DFT results

HfO2 [Pca21], Mg on Hf's site next to Si on Hf's site, charge -1, spin 1/2, about C1 symmetry, nucleus: O with 1 Mg at 2.03 Å and 2 Hf at 2.04 to 2.11 Å, 2.98 Å from the atom with the most spin; DD-PBE0 on HSE06 geometries (remark: this charge is never the stable one; the electron may be partly the host's own); isotropic ¹⁷O hyperfine coupling a -4.51 MHz; axial ¹⁷O hyperfine coupling b (A∥ = a + 2b) -3.47 MHz; quadrupole coupling eQVzz/h of ¹⁷O 1.39 MHz; net spin on the atom (in its Voronoi cell) 0.019 electrons
H-passivated Si(100)-2×1 surface made up of H–Si–Si–H dimers, band of the antisymmetric C-H stretch of CH3 bonded to C (the higher in wavenumber of 2 such; 4 modes per cell) at the reacting site after the step Si-H* + Ir(acac)3 → Si-Ir(acac)2* + Hacac, lateral cell size 1.2 nm²; r2SCAN+rVV10 (remark: the product may have lower forms); mean length of the stretching bonds 1.090 Å; Cartesian force constant between the bond's two atoms (along the bond) 30.7 eV/Å²
gaseous Te(NEt2)(OH), name: (diethylamido)(hydroxo)tellurium; PBE0-D3(BJ)//ωB97X-D3(BJ) (remark: not checked against measurements; the ion is at best metastable); adiabatic ionization energy 7.18 eV
amorphous In-Ga oxide (In:Ga = 1:2), O atom (neighbours Ga at 1.87 Å (which has 4 O), In at 2.06 Å (7 O), In at 2.18 Å (6 O); 3.84 Å from the defect) at an O vacancy (charge 0; the missing O was bonded to 1 In and 2 Ga; nearest metals Ga at 1.5 Å, In at 1.5 Å, Ga at 2.5 Å, Ga at 3.3 Å and In at 3.4 Å), 1 eV broadening, energy scale calibrated to ZnO's measured peak; LAK with a full core hole on r2SCAN geometries (remark: not checked against measurements; a learned potential made the glass); peak cross-section of the O K-edge absorption (1st of 2 peaks) 1.17 Mb; peak cross-section of the O K-edge absorption (2nd of 2 peaks) 0.86 Mb
a-Ga-Zn-O (cation ratio Ga:Zn = 1:2), O atom (of those within 4 Å) whose 1s level changes most at interstitial H (charge -1); HSE06 ΔSCF on r2SCAN geometries (remark: not checked against measurements; a learned potential made the glass; without the cell's charged background, about 0.2 eV higher per unit of positive charge; some sites include a lasting rearrangement of the glass; most sites probably have a lower form); core-level O 1s binding-energy shift (relative to its element's mean in the defect-free film, mean over the 5 sites where it's bonded to 4 Zn) -0.72 eV
zinc-blende SiGe [F-43m], P on Si's site next to a vacancy of Ge, an ordered alloy, net spin 1 μB at charge 0 and 0 μB at charge -1; HISS (remark: the same atoms are lower as another defect; this method missed its lab check); transition level above valence band (0/-1) 0.75 eV; transition level below conduction band (0/-1) 0.60 eV
O3(ads) on Ru(0001) at a preadsorbed TMM coverage of 2.0 nm⁻², 1.02 nm² cell, tmm: trimethylenemethane; optB88-vdW//rev-vdW-DF2 (remark: the same calculation in rev-vdW-DF2 missed its lab check on clean surfaces; an adsorbed state may be short-lived; it may split as it lands); adsorption energy (negative if bound) -3.23 eV
cubic boron monoarsenide [F-43m], V_B-H_i, charge 0, C3v symmetry, local vibrational mode: the highest of 2, mainly a stretch of As-H; PBEsol at r2SCAN's lattice; harmonic wavenumber (64-site cell, one k-point) 1945 cm-1
3R-moly disulfide, K_Mo defect; DD-RSH-CAM; distance from the K atom to its nearest neighbour, S (charge -3) 2.68 Å; displacement of the K atom from the lattice site (charge -3) 0.03 Å
monoclinic (P21/c) ZrO2 with Nd on 6.25% of the cation sites and compensating vacancies on 1.56% of the O sites, clamped to the polar phase's (001) plane at -2% biaxial strain, in its own lowest orientation, one quasi-random Zr30Nd2O63 cell; HSE06 on r2SCAN+rVV10 geometries (remark: not checked against measurements; 4f levels left out); calculated band gap (counting any defect levels) 5.0 eV
first transition state in the aqueous cleavage of the Si-O bond of Si-OH at a corner of the cube Si8O12, whose other corners bear H (a cluster model of SiO2) by water, 3 further explicit waters, in pure water, associative path; at this point: Si-O forms; ωB97M-V/SMD//B3LYP-D4; Si-O Wiberg bond order (bond to the leaving group) 0.73; intrinsic atomic orbital charge on the central Si 1.91 e; intrinsic atomic orbital charge on the leaving O -0.87 e; Si-O Wiberg bond order (forming bond) 0.23
beta-gallium sesquioxide, Ca_Ga-Ti_Ga, ground-state structure at each charge state q; HSE (remark: not checked against measurements); relaxation volume (charge 0) 13.3 Å³; slope of the formation energy with tensile biaxial strain in the (001) plane (charge 0) -243 meV/%; slope of the formation energy with tensile strain under uniaxial stress along [100] (charge 0) -54 meV/%